DFT results

1. aminated monoclinic HfO2(001) with 3.8 bridging NH2 and 3.8 bridging OH per nm², recoil ejection of O from the surface, 11.03 eV O recoil perpendicular to and away from the surface, site 1.25 Å below the outermost atom, 2 O–Hf surface bonds, cell area 1.06 nm², 0 K, one run: r²SCAN molecular dynamics outward normal displacement of O at t = 55.24 fs 3.56 angstrom, outward normal displacement of O at t = 67.24 fs 4.03 angstrom
2. rearranged bare m-ZrO2 (001), recoil ejection of O from the surface, one trajectory with 10.22 eV imparted along the outward normal to the topmost atom, O, held to the surface by 2 O-Zr bonds, 1.07 nm² surface cell at 0 K: r²SCAN molecular dynamics outward normal displacement of O at t = 67.15 fs 3.57 angstrom, outward normal displacement of O at t = 84.96 fs 4.07 angstrom
3. clean β-Ga2O3 (010) surface after reconstruction, recoil ejection of O from the surface, PKA: outermost O, 2 O-Ga bonds to the surface, recoil energy 9.37 eV at polar angle 25° from the outward normal, random unblocked azimuth, 1.37 nm² cell, 0 K, single MD trajectory: r²SCAN molecular dynamics outward normal displacement of O at t = 6.11 fs 0.57 angstrom, outward normal displacement of O at t = 11.99 fs 1.05 angstrom, outward normal displacement of O at t = 18.6 fs 1.50 angstrom, outward normal displacement of O at t = 28.5 fs 2.06 angstrom, outward normal displacement of O at t = 39.74 fs 2.54 angstrom, outward normal displacement of O at t = 53.99 fs 3.01 angstrom
4. α-cristobalite SiO2 (101), 4.9 OCH3 nm⁻², recoil ejection of O from the surface, 12.02 eV O recoil perpendicular to and away from the surface, site 3.31 Å below the outermost atom, 2 O–Si surface bonds, cell area 1.63 nm², 0 K, one run: r²SCAN molecular dynamics outward normal displacement of O at t = 75.94 fs 3.50 angstrom, outward normal displacement of O at t = 96.94 fs 4.00 angstrom, outward normal displacement of O at t = 119.44 fs 4.53 angstrom, outward normal displacement of O at t = 140.44 fs 5.02 angstrom